PBEsol predicts that CdSe (space group Fm-3m) (remark: doubtful: it includes the strain energy of another functional's geometry) has a ΔE relative to the NiAs-type structure of -29.26 meV atom⁻¹.